m-HfO2, Rh on the Hf site (Rh_Hf), net spin moment: 1 μB for charge -2, 0 μB for charge -3, metastable defect configuration for charge -3 by HSE06 (remark: a lower electronic state was found; one vibration describes it poorly; such barriers missed their lab check, and real ones can be far lower) → classical capture barrier from the configuration-coordinate curves (electron capture at charge -2) 0.19 eV, Marcus capture barrier (electron capture at charge -2) 0.11 eV
the gas-phase ion-pair formation e⁻ + Sb(NH2)2 → Sb(NH2)⁺ + NH2⁻ + e⁻ by r2SCAN-D4//ωB97X-D3(BJ) (remark: not checked against measurements) → thermochemical threshold energy at 0 K 9.36 eV
4H-SiC [P63mc], O–B complex (O_i–B_Si), ground-state structure at each charge state q by DD-r2SCAN (remark: not checked against measurements) → relaxation volume (charge -1, Fermi level at the valence band top) 3.3 Å³, relaxation volume (charge -1, Fermi level at the conduction band bottom) 2.8 Å³, slope of the formation energy with tensile biaxial strain in the (001) plane (charge -1, Fermi level at the valence band top) -135 meV/%, slope of the formation energy with tensile strain under uniaxial stress along [100] (charge -1, Fermi level at the valence band top, minimum over orientations) -120 meV/%, slope of the formation energy with tensile strain under uniaxial stress along [100] (charge -1, Fermi level at the valence band top, maximum over orientations) 77 meV/%
diamond cubic Si [Fd-3m], Tl on Si's site, charge -1, no free-carrier scattering by r2SCAN + T-matrix and Boltzmann transport (remark: this method missed its lab check on dopants that give free carriers) → threshold defect concentration (lowering the lattice thermal conductivity at 300 K by 10%) 1.4e+18 cm⁻³, threshold defect concentration (lowering the lattice thermal conductivity at 300 K by 50%) 4.3e+19 cm⁻³
reaction AlH(dmap)* → AlH* + dmap* on Al/Ni-terminated NiAl(110), dmap: 1-dimethylamino-2-propoxide by optB88-vdW//rev-vdW-DF2 (remark: this method puts whole depositions too far uphill) → reaction energy (each species adsorbed separately) 0.91 eV
HfZrO4 [Pc], Co on Hf's site, an ordered alloy, in its lowest form at each charge by r²SCAN (remark: the supercell may bias an open shell's anisotropy; not checked against measurements) → lowest principal value of the elastic dipole (positive if it expands the crystal) (charge -3, Fermi level at the valence band top) 0.9 eV, middle principal value of the elastic dipole (positive if it expands the crystal) (charge -3, Fermi level at the valence band top) 9.2 eV, highest principal value of the elastic dipole (positive if it expands the crystal) (charge -3, Fermi level at the valence band top) 13.4 eV
F⁻-induced Si-O bond rupture with NH4⁺ present in the SiF3-OSi(OH)3 cluster model of SiO2 in aqueous media, with 3 extra water molecules treated explicitly, 1 mol L⁻¹ preassembled etchant, via an associative pathway by LC-ωPBE-D3(BJ)/SMD//B3LYP-D4 (remark: this method missed its lab check; the change with temperature is unreliable) → log10 of the Eyring rate per bond in s⁻¹ (80 °C, 1 mol/L of preassociated etchant) 7.2
SiF2I2 adsorbed on the Si-terminated C54 TiSi2(111) surface by rev-vdW-DF2 → zero-point energy change on adsorption 0.02 eV, net Bader charge on the adsorbate -0.03 e, work function change on adsorption (one adsorbate per 1.36 nm²) 0.08 eV, highest harmonic wavenumber of the adsorbate 912 cm-1
aqueous [NiF2(H2O)4]⁺, octahedral, doublet by B3LYP-D4/C-PCM with 12 explicit outer waters → mean bond length from Ni to F 1.823 Å, mean bond length from Ni to water 2.008 Å, number of hydrogen bonds donated to the outer waters 7, number of hydrogen bonds accepted from the outer waters 2
reaction cyclo[C(CHCH3)CHCHCHCHCH]* → cyclo[C(CHCH2)CHCHCHCHCH]* + H* on Ru(0001) precovered with 2.0 CN per nm², cell cross-section 1.02 nm^2 by harmonic transition-state theory on RPBE//rev-vdW-DF2 → log10 of the forward rate constant in s⁻¹ (200 °C) 5.3, log10 of the forward rate constant in s⁻¹ (300 °C) 6.6, log10 of the forward rate constant in s⁻¹ (400 °C) 7.6, log10 of the backward rate constant in s⁻¹ (300 °C, per site at unit coverages) 4.9
a (110) superlattice of rutile TiO2 and ZrO2, 1 and 3 cation planes in turn, stress-free, space group Pm, the ideal rutile cell's axes a ≤ b, single domain at 0 K and fixed strain by LDA (remark: the same calculation in r2SCAN+rVV10 missed its lab check; the cell is polar, so this may be a frozen ferroelectric's response; undoped rutile TiO2 comes out much too soft) → lowest principal static permittivity 33.3, middle principal static permittivity 36.7, highest principal static permittivity 40.0
gaseous GeOCl, name: chlorooxogermanium by ωB97X-D3(BJ) → Hirshfeld charge on the Ge atom 0.48 e, Hirshfeld charge on the O atom -0.35 e, Hirshfeld charge on the Cl atom -0.12 e, Hirshfeld spin population on the Ge atom 0.39, Hirshfeld spin population on the O atom 0.45, Hirshfeld spin population on the Cl atom 0.17